formula & space group & functional & result \\
\hline
TiAuZn4 & P6/mmm & r2SCAN meta-GGA & unscreened Drude plasma frequency ħω_p 3.74 eV; lowest plasmon energy ħω_pl 13.87 eV; solar absorptivity of the opaque material 44 %; visible light transmittance of a 10 nm film 32 %; ⟨ε2^inter⟩ (800–2500 nm) 34 \\
MgN₆Sc₃Zr₂ & No. 12 & r2SCAN meta-GGA & ε2^inter(3 eV) 4.4; ε2^inter(5 eV) 5.7 \\
IPdTe & No. 131 & r²SCAN+rVV10 & palladium 4d density of states at the Fermi energy per eV per palladium atom 0.25; tellurium 5s density of states at the Fermi energy per eV per tellurium atom 0.013; tellurium 5p density of states at the Fermi energy per eV per tellurium atom 0.48; iodine 5p density of states at the Fermi energy per eV per iodine atom 0.15 \\
BaEu(OH)2Cl2 & P3m1 & r2SCAN meta-GGA & Js 0.51 T \\
BaCuF₈Zn₂ & No. 2 & r2SCAN meta-GGA & stiffness coefficient c44 23.2 GPa; stiffness coefficient c55 21.9 GPa; stiffness coefficient c66 23.5 GPa; stiffness coefficient c14 -3.2 GPa; stiffness coefficient c15 -9.3 GPa; stiffness coefficient c16 -1.9 GPa \\
La₃Ni₃Si₇ & No. 38 & r2SCAN meta-GGA & reflectance at 450 nm 50 %; reflectance at 550 nm 53 %; reflectance at 633 nm 55 %; reflectance at 650 nm 56 % \\
bcc Sr & - & r2SCAN meta-GGA & mean Bader effective charge QB of Sr 0.00 e \\
As₃PSc₈Se₃ & No. 166 & r2SCAN meta-GGA & volume-normalized absorption cross section of a small nanosphere in water (400–700 nm) 13 μm²/μm³; volume-normalized absorption cross section of a small nanosphere in water (700–1350 nm) 14 μm²/μm³ \\
Br₆KNb & No. 15 & r²SCAN+rVV10 shifted to the HSE06 gap & calculated absorption onset energy minus bandgap 0.14 eV; lowest photon energy with direct absorption coefficient α_dir ≥ 10 μm⁻¹ 2.60 eV; direct optical absorption coefficient α at λ = 589 nm 0.00 per μm; ideal solar cell efficiency η (thickness L = 0.5 μm, direct absorption) 12.7 % \\
F₆GeH₁₀N₄ & No. 14 & r²SCAN+rVV10 & electric field gradient Vzz at Ge 4.25 ×10²¹ V/m²; EFG asymmetry (Ge) 0.05; absolute value of the nuclear quadrupole coupling constant of germanium 20.1 MHz; highest-frequency Ge NQR line 3.36 MHz \\
Ca₂Cu₅Si₃ & No. 72 & r2SCAN meta-GGA & ε2^inter(3 eV) 7.4; ε2^inter(5 eV) 7.0 \\
AgAu₁₂Pd₅ & No. 12 & r2SCAN meta-GGA & ρλ along the worst axis 11.6 ×10⁻¹⁶ Ω m² \\
Al₄La₃Si₆ & No. 164 & r2SCAN meta-GGA & ⟨ε2^inter⟩ (800–2500 nm) 20 \\
Cd₂F₆LiNa & No. 146 & HSE06 hybrid DFT & calculated energy gap 5.76 eV \\
Cl₆Na₂Re & No. 148 & r²SCAN+rVV10 & electric field gradient Vzz at Na 0.35 ×10²¹ V/m²; EFG asymmetry (Na) 0.01; absolute value of the nuclear quadrupole coupling constant of sodium 0.870 MHz; highest-frequency Na NQR line 0.435 MHz; electric field gradient Vzz at Re -0.23 ×10²¹ V/m²; EFG asymmetry (Re) 0.97 \\
Bi₃InTe₆ & No. 36 & r²SCAN+rVV10 & 6s orbital population per Bi atom (occupied states) 2.0; bismuth 6s band centre (filled states only, valence band top at zero) -10.78 eV; 6p orbital population per Bi atom (occupied states) 2.5; 5s orbital population per In atom (occupied states) 1.1; indium 5s band centre (filled states only, valence band top at zero) -6.05 eV; 5p orbital population per In atom (occupied states) 1.8 \\